{"compound": "BaIr4B4 (barium iridium boride)", "space_group": "P42/n, #86", "method": "r²SCAN", "unscreened Drude plasma energy [eV]": 2.88, "minimum unscreened ħω_p over polarizations [eV]": 1.81, "solar absorptance at zero transmittance [%]": 51, "fraction of daylight transmitted by a 10-nm-thick film [%]": 25, "energy width ΔE of the hyperbolic window [eV]": 0.00, "mean ε2 over 800–2500 nm (interband only, no Drude term)": 21}
{"compound": "Ac2MnScO6 (actinium manganese scandium oxide)", "space_group": "P4/mmm, #123", "method": "r2SCAN+U", "unscreened Drude plasma energy [eV]": 2.05, "minimum unscreened ħω_p over polarizations [eV]": 0.90, "lowest plasmon energy [eV]": 1.22, "width of the transparent region above the plasmon frequency [eV]": 0.00, "solar absorptance at zero transmittance [%]": 83, "fraction of daylight transmitted by a 10-nm-thick film [%]": 95}